Cs3TlSn2Cl12 [P-4m2] by r2SCAN+rVV10 => ΔH_mix relative to Tl2SnCl6 (Fm-3m) and Cs2SnCl6 (Fm-3m) 3.138 meV atom⁻¹
CsTlSnCl6 [F-43m] by GGA-PBEsol (remark: doubtful: the cell and its end members may not have kept one structure) => ΔH_mix relative to Tl2SnCl6 (Fm-3m) and Cs2SnCl6 (Fm-3m) 6.005 meV atom⁻¹